## a-Al$_2$O$_3$ (7.2 OH/nm²), inhibitor layer of pyrrole (bound by pyrrole + OH* → C4H4N* + H2O), 1.11 nm² cell
r2SCAN+rVV10 results
remark: this method missed its lab check on layers' densities and losses; one patch of a glass that a learned potential made; sensitive to the site; the slab has a lower form; this layer may not form
reaction energy per added molecule (from 0 to 0.9 per nm²): 0.09 eV
reaction energy per added molecule (from 0.9 to 1.8 per nm²): 0.17 eV
reaction energy per added molecule (from 1.8 to 2.7 per nm²): 0.27 eV
reaction energy per added molecule (from 2.7 to 3.6 per nm²): 0.91 eV

## hydroxylated m-ZrO$_2$($\bar{1}$11) with 4.5 bridging OH groups per nm², reaction O-Zr(C5H5)(NMe2)2* → O-Zr(C5H5)(NMeCH2)* + HNMe2 (hydrogen transfer between ligands; following O-H* + ZrCp(NMe2)3 → O-Zr(C5H5)(NMe2)2* + HNMe2; the grafted Zr is bonded to two O of the surface), 1.33 nm² cell
transition-state theory on rev-vdW-DF2//r2SCAN+rVV10 results
remark: not checked against measurements; the products lie above the transition state
log10 of the rate constant of crossing the barrier in s⁻¹ (100 °C): -11.7
log10 of the rate constant of crossing the barrier in s⁻¹ (200 °C): -6.5
log10 of the rate constant of crossing the barrier in s⁻¹ (300 °C): -3.1
log10 of the rate constant of crossing the barrier in s⁻¹ (400 °C): -0.7

## reaction tmm* → CH2C(CH)CH2* + H* on Al-terminated RuAl(100), tmm: trimethylenemethane
rev-vdW-DF2 results
remark: not checked against measurements
reaction energy (each species adsorbed separately): 0.74 eV

## model SiOCH: methylated a-SiO$_2$, 2.8 Si-CH$_3$ nm⁻², 1.4 OH nm⁻², reaction O-H* + RuCp2 → O-Ru(C5H5)* + CpH (RuCp2 = bis(cyclopentadienyl)ruthenium) at a full inhibitor layer of bis(dimethylamino)dimethylsilane (bound by SiMe2(NMe2)2 + H* → SiC4H12N* + C2H7N; 0.7 per nm²), 1.45 nm² cell
r2SCAN+rVV10 results
remark: one patch of a glass that a learned potential made; the slab may have a lower form
Bader charge of the reacting O atom at the transition state: -1.44 e
Bader charge of the reacting H atom at the transition state: 0.41 e
Bader charge of the reacting Ru atom at the transition state: 0.82 e
Bader charge of the reacting C atom at the transition state: -0.17 e

## bare C54-TiSi2(001), C atom (in C2H6In; bonded to 3 H and In) of reacted InMe3 (split into C2H6In (on Si and Ti) and CH3 (on Si)), coverage 0.64 per nm²
PBEsol ΔSCF on r2SCAN+rVV10 geometries results
remark: its lab check passed, but had no case like this; the thin slab distorts; the surface is metastable, as it has a lower form; other products may be lower
core-level C 1s binding energy (from the Fermi level, calibrated to one measured line): 284.18 eV

## Ge dangling bond backed by two Si and one Ge near the interface of SiO$_2$ on relaxed Si$_{0.5}$Ge$_{0.5}$(001), 0.9 Å into the Si0.5Ge0.5 from interface 1, total charge 0, reaction: Ge• + H2O → Ge-OH + H
LC-ωPBE + transition-state theory with a kT/h prefactor results
remark: one path at one site in one model; the released atom ends up bonded, not free; not checked against measurements
log10 of the zero-point-corrected forward rate per second (at 125 °C): -0.1
log10 of the zero-point-corrected forward rate per second (at 400 °C): 5.4

## Ru (0001), bare, reaction HfCp(NMe2)3 → Hf(C5H5)(NMe2)2* + NMe2* (HfCp(NMe2)3 = (cyclopentadienyl)tris(dimethylamido)hafnium) at a full inhibitor layer of methanesulfonic acid (bound by MeSO3H → CH3SO3* + ½ H2; 5.7 per nm²), 1.57 nm² cell, gas at 10 Pa
transition-state theory on r2SCAN+rVV10 results
remark: not checked against measurements; a structure isn't fully relaxed; an inhibitor lifts off the surface, over an unknown barrier; from a constrained structure, not a true saddle; includes a rearrangement of the surface; the inhibitors move aside, over an unknown barrier; with estimated vibrations
log10 of the prefactor of the reaction from the adsorbed state in s⁻¹ (250 °C): 8.4
log10 of the rate constant of the reaction from the adsorbed state in s⁻¹ (250 °C): -35.8

## Sc-doped wurtzite AlN with Sc on 41.7% of cation sites, (0001) film at -3% biaxial strain, one quasi-random Al28Sc20N48 cell, uniform polarization reversal through the layered hexagonal structure
LDA results
remark: not checked against measurements
switching barrier: 314.0 meV per formula unit
energy of the reversed state relative to the start, with the dopants left in place: -2.7 meV per formula unit

## an O vacancy near the interface of HfO2/SiO2 on Si0.75Ge0.25(001) strained to Si, 0.1 Å into the amorphous SiO2 from interface 1, the upper (001) face of Si0.75Ge0.25 against SiO2, at a site bonded to 2 Si, Fermi level at the VBM of Si0.75Ge0.25, against O2 molecules
HSE06 results
remark: one site in one model; not checked against measurements
formation energy (charge 0): 4.50 eV
formation energy (charge -1): 7.33 eV
formation energy (charge -2): 8.54 eV

## amorphous In-Ga-Zn oxide (In:Ga:Zn = 1:3:6), O atom (bonded to 2 Ga and 1 Zn; 2.77 Å from the defect) at an O vacancy (charge +2; the missing O was bonded to 2 Ga and 1 Zn; nearest metals Ga at 1.8 Å, Zn at 2.0 Å, Ga at 2.7 Å, Zn at 3.0 Å and Zn at 3.5 Å)
r2SCAN results
remark: such values missed their lab check; a learned potential made the glass; includes a lasting rearrangement of the glass
quadrupole coupling C_Q of ¹⁷O: 5.92 MHz
field-gradient asymmetry η: 0.05

## bare NiSi(010), in the setting Pnma, whose b is the shortest axis, in the lower form that is left once adsorbed NMe3 is removed
r2SCAN+rVV10 results
remark: the thin slab distorts
work function: 4.69 eV

## amorphous Ta2O5 with 4.7 OH per nm², reaction MoCl5 → MoCl4* + Cl* at a full inhibitor layer of butanethiol (bound by BuSH + OH* → C4H9S* + H2O; 3.1 per nm²), 1.27 nm² cell
HSE06-D3(BJ)//r2SCAN+rVV10 results
remark: not checked against measurements; an unconfirmed saddle; one patch of a glass that a learned potential made; the slab has a lower form
activation barrier (from the adsorbed state): 0.54 eV

## O vacancy–Cl complex near the amorphous Al$_2$O$_3$/bixbyite In$_2$O$_3$(001) interface, 0.0 Å into the bixbyite In2O3 from interface 1
r2SCAN results
remark: one site in one model; includes a wider rearrangement of the stack; not checked against measurements
binding energy (positive if bound) relative to a free Cl atom (charge +1 before and after): 5.07 eV
binding energy (positive if bound) relative to a free Cl atom (Fermi level at the VBM of bixbyite In2O3): 3.32 eV
binding energy (positive if bound) relative to a free Cl atom (Fermi level at mid-gap of bixbyite In2O3): 4.15 eV
binding energy (positive if bound) relative to a free Cl atom (Fermi level at the CBM of bixbyite In2O3): 4.61 eV

## reaction NH$_3$* + Br* → NH$_2$* + HBr* on the Mo(321) surface
r2SCAN+rVV10//rev-vdW-DF2 results
remark: the same calculation in rev-vdW-DF2 missed its lab check; only an estimate, as no saddle converged
activation barrier from the separately adsorbed reactants: 1.69 eV

## bare (111)-oriented copper surface, Br atom (bonded to Zr, and to Cu of the surface; one of 2 alike) of intact adsorbed ZrBr4, coverage 1.14 per nm²
r2SCAN+rVV10 results
bond length Br-Zr: 2.63 Å
bond length Br-Cu (to the surface): 2.58 Å
height above the adsorbate-free surface's top heavy atom: 2.7 Å

## an adlayer of chd on Ru/Si-terminated CsCl-type RuSi(110), 0.97 nm² cell, chd: 1,3-cyclohexadiene
optB88-vdW//rev-vdW-DF2 results
remark: not checked against measurements
mean adsorption energy per adsorbate (negative if bound) (1.0 per nm²): -1.41 eV
mean adsorption energy per adsorbate (negative if bound) (2.1 per nm²): -1.26 eV
mean adsorption energy per adsorbate (negative if bound) (3.1 per nm²): -0.84 eV